Computed values

* BiIrS2 (R-3m): DFT (r2SCAN) S 3p orbital occupancy per atom 4.4, EF-referenced center of mass of the occupied S 3p partial DOS -4.35 eV
* La3Ni2Ru4 (P-1): DFT (r2SCAN) Ru 4d orbital occupancy per atom 7.3, EF-referenced center of mass of the occupied Ru 4d partial DOS -2.28 eV
* ordered Cs1.5Rb0.5ZnSn (Pm): DFT (r2SCAN) Cs 5p orbital occupancy per atom 6.0, occupied Cs 5p band center relative to the valence band maximum -10.23 eV, Rb 4p orbital occupancy per atom 6.0, occupied Rb 4p band center relative to the valence band maximum -12.81 eV, Zn 3d orbital occupancy per atom 10, occupied Zn 3d band center relative to the valence band maximum -7.12 eV
* copper silver selenide (Cm): DFT (r2SCAN) Ag 4d orbital occupancy per atom 9.8, occupied Ag 4d band center relative to the valence band maximum -4.34 eV, Cu 3d orbital occupancy per atom 9.8, occupied Cu 3d band center relative to the valence band maximum -2.45 eV, Se 4p orbital occupancy per atom 4.8, occupied Se 4p band center relative to the valence band maximum -3.72 eV